compound & space group & system & method & remark & result \\
\hline
orthorhombic Gd$_2$Rh$_2$Cd & Immm & 155Gd Mössbauer spectrum & r²SCAN & - & isomer shift δ at the Gd site referred to a source embedded in SmPd$_3$ 0.15 mm/s; Gd quadrupole coupling constant -3.16 mm/s; principal EFG component V$_{zz}$ at the Gd site -7.17 ×10²¹ V/m²; asymmetry parameter η of the Gd EFG tensor 0.88 \\
trigonal K$_3$ZnNi$_2$F$_9$ & P$\bar{3}$m1 & - & r2SCAN+U & - & principal EFG component V$_{zz}$ at the Zn site 0.00 ×10²¹ V/m²; principal EFG component V$_{zz}$ at the Ni site 0.009 ×10²¹ V/m²; asymmetry parameter η of the Ni EFG tensor 0.00; magnitude of the Ni quadrupole coupling constant 0.034 MHz; Ni NQR frequency ν$_{NQR}$ (highest line) 0.017 MHz \\
monoclinic K$_2$LaP$_2$S$_7$ & P2$_1$/c & - & HSE06 & - & calculated bandgap energy 3.4 eV \\
orthorhombic Ba$_2$TbInSe$_5$ & Cmc2$_1$ & - & HSE06 & 4f levels left out & calculated direct band gap 2.02 eV \\
tetragonal MgAl & P4/mmm & - & r²SCAN & - & ⟨V$_{Bader}$⟩(Mg) 6.8 Å^3; ⟨V$_{Bader}$⟩(Al) 30.9 Å^3 \\
monoclinic NaMg$_3$Si$_4$O$_{11}$F & C2 & - & r²SCAN & - & principal EFG component V$_{zz}$ at the F site -2.04 ×10²¹ V/m²; asymmetry parameter η of the F EFG tensor 0.07 \\
elpasolite-type Rb$_2$NaAlF$_6$ & - & - & r²SCAN & - & principal EFG component V$_{zz}$ at the Rb site 0.00 ×10²¹ V/m²; principal EFG component V$_{zz}$ at the Na site 0.00 ×10²¹ V/m²; principal EFG component V$_{zz}$ at the Al site 0.00 ×10²¹ V/m²; principal EFG component V$_{zz}$ at the F site 6.56 ×10²¹ V/m²; asymmetry parameter η of the F EFG tensor 0.00 \\
YTe2 & Immm & - & r2SCAN+rVV10 & - & 4d orbital population per Y atom (occupied states) 2.0; 5s orbital population per Te atom (occupied states) 1.8; barycentre of the filled part of the Te 5s band referenced to the Fermi energy -10.62 eV; 5p orbital population per Te atom (occupied states) 4.4; barycentre of the filled part of the Te 5p band referenced to the Fermi energy -2.19 eV \\